Calculated properties

[ωB97M-V//r2SCAN+rVV10] a-HfO2 with an OH site density of 6.7 sites/nm², reaction O-H* + ZrCp(NMe2)3 → O-Zr(C5H5)(NMe2)2* + HNMe2 (ZrCp(NMe2)3 = (cyclopentadienyl)tris(dimethylamido)zirconium) at a full inhibitor layer of (dimethylamino)trimethylsilane (bound by SiMe3(NMe2) + H* → SiC3H9* + C2H7N; 2.5 per nm²), less one molecule per cell,, 1.19 nm² of surface per supercell (remark: not checked against measurements; a higher saddle may lie on the way; an unconfirmed saddle; one patch of a glass that a learned potential made): transition-state energy (relative to the separated reactants) = -0.74 eV, activation barrier (from the adsorbed state) = 0.55 eV